At the PBEsol level, Ga3Al3Ag8 (Pm) (Pm-ordered, unlike-pair fraction 67%) shows a ΔEf of -0.04 eV atom⁻¹.
According to PET-OMat-S (machine-learned potential), Cd2Hg5Te7 (R-3m) has a volume of 29.1 Å³ per atom.
According to r2SCAN, VNiCo4S8 (R3m) has a net spin moment of 0.19 Bohr magnetons per atom.
At the vdW-DF-C09 level, SnCu2 (P6_3/mmc) (remark: doubtful: it includes the strain energy of another functional's geometry) shows a ΔEf of 0.17 eV atom⁻¹.
According to r2SCAN, ZnMgSi2O6 (P3m1) (using the CdZnSi2O6 cell parameters) has an onset energy of strong light absorption (abs. coeff. 10/μm) of 3.628 eV, a spectral reflectance at 589 nm of 11.31 %, an index of refraction at 589 nm of 2.013, an extinction coefficient κ (λ = 589 nm) of 0.026, an index of refraction at 193 nm of 1.924 and an extinction coefficient κ (λ = 193 nm) of 0.451.
According to HSE06, Ga6NiSr (P4/mmm) (remark: doubtful: it includes the strain energy of another functional's geometry) has a ΔEf of -0.41 eV atom⁻¹.
At the PET-OMat-S (machine-learned potential) level, NiMn2TiO6 (R3) shows a lowest optical-branch frequency at the BZ center (negative for an imaginary mode) of 158.5 cm-1.
According to PBEsol+DMFT, ZnMo3 (Pm-3n) has a maximum dynamically screened moment of a d shell in the paramagnetic state of 0.070 μB, a maximum short-time (τ = 0) d-shell moment of 1.765 μB and a QP mass enhancement of 1.112.